Computed values

formula; space group; case; method; remark; result
B₂CTe; R3m; -; rev-vdW-DF2; -; DOS within ~0.4 eV of E_F 0.207 states/eV per atom
Ta₂Mo₂AsP₃; Cm; neutral Ta-site vacancy (site 1 of 2), 24-atom supercell; GGA-PBEsol; -; DOS within ~0.4 eV of E_F 0.366 states/eV per atom
Hf₃Nb₅N₈ (hafnium niobium nitride); Pmm2; C substitutional on N (site 2 of 4), 1/16 substitution; GGA-PBEsol; -; DOS within ~0.4 eV of E_F 0.325 states/eV per atom
MnFe3Co2Ni10; P4mm; middle pair; DFT-LDA; -; "DOS within ~0.4 eV of E_F 1.076 states/eV per atom; spin polarization around the Fermi energy -25.33 %; M_tot per cell 19.45 Bohr magnetons; largest atomic spin magnetic moment 2.734 Bohr magnetons"
Ti₂HfCN₂; P3m1; -; revTPSS; -; DOS within ~0.4 eV of E_F 0.353 states/eV per atom
CSi₃; R3̄m; N substitutional on C, 1/8 substitution; r²SCAN; doubtful; DOS within ~0.4 eV of E_F 0.177 states/eV per atom
TaSiC2; P63mc; neutral Si-on-Ta antisite, 32-atom cell; revPBE; -; DOS within ~0.4 eV of E_F 0.323 states/eV per atom
NbMo₂TaS₈ (niobium molybdenum tantalum sulfide); P6̄m2; neutral interstitial H, 36-atom supercell; DFT-LDA; -; DOS within ~0.4 eV of E_F 0.286 states/eV per atom
Ta₄NbC₅ (tantalum niobium carbide); I4/mmm; N substitutional on C (next to 6 Ta), 20% N doping; DFT-LDA; -; DOS within ~0.4 eV of E_F 0.346 states/eV per atom
PdNi₃Ge₂Si₂; Pm; -; GGA-PBEsol; -; DOS within ~0.4 eV of E_F 0.302 states/eV per atom
Pt-Ag compound PtAg₃; Pm3̄m; neutral Pt-on-Ag antisite, 32-atom supercell; GGA-PBEsol; -; DOS within ~0.4 eV of E_F 0.372 states/eV per atom
WMo₃N₄ (tungsten molybdenum nitride); P6̄m2; neutral Mo-site vacancy (site 1 of 2), 32-atom supercell; GGA-PBE; -; DOS within ~0.4 eV of E_F 0.397 states/eV per atom
TiMoS3Se; P3m1; -; DFT-LDA; doubtful; DOS within ~0.4 eV of E_F 0.279 states/eV per atom
ZrSeTe; -; Y substitutional on Zr in a sheet, 25% Y doping; GGA-PBE; doubtful; DOS within ~0.4 eV of E_F 0.226 states/eV per atom
CsCl-type SrCd; -; neutral Sr-site vacancy, 32-atom supercell; PBE+D3(BJ); -; DOS within ~0.4 eV of E_F 0.752 states/eV per atom
ThFe₂CSi; Cmcm; -; GGA-PBEsol; -; DOS within ~0.4 eV of E_F 0.716 states/eV per atom
β-tin Si; I41/amd; Pb substituting for Si, 1 in 32; rVV10; -; DOS within ~0.4 eV of E_F 0.351 states/eV per atom
Ba-Al-Pb compound Ba₅Al₅Pb; P6̄m2; Ga substitutional on Al (3-fold site), 1/15 substitution; r²SCAN; -; DOS within ~0.4 eV of E_F 0.411 states/eV per atom
BiCu; P63/mmc; neutral Cu-on-Bi antisite, 32-atom cell; GGA-PBE; -; DOS within ~0.4 eV of E_F 0.416 states/eV per atom
Sr₂PtAgAs₂ (strontium platinum silver arsenide); P6̄m2; -; GGA-PBEsol; doubtful; DOS within ~0.4 eV of E_F 0.331 states/eV per atom
Hg-In compound HgIn; R3̄m; Zn substitutional on In, 25% Zn doping; WC; -; DOS within ~0.4 eV of E_F 0.357 states/eV per atom
HfWTi₂O₈ (hafnium tungsten titanium oxide); Pmm2; vanadium substitutional on Ti (site 1 of 2), 1/4 substitution; GGA-PBEsol; doubtful; "DOS within ~0.4 eV of E_F 0.372 states/eV per atom; spin polarization around the Fermi energy 43.27 %; M_tot per cell 3.901 Bohr magnetons; largest atomic spin magnetic moment 1.109 Bohr magnetons"
Fe-Pt-Ni compound FePt₂Ni; P4/mmm; neutral Fe-site vacancy, 32-atom supercell; GGA-PBEsol; -; "DOS within ~0.4 eV of E_F 0.896 states/eV per atom; spin polarization around the Fermi energy -34.14 %; M_tot per cell 34.16 Bohr magnetons; largest atomic spin magnetic moment 3.188 Bohr magnetons"
PbSiGe₂; Pmm2; -; GGA-PBEsol; -; DOS within ~0.4 eV of E_F 0.112 states/eV per atom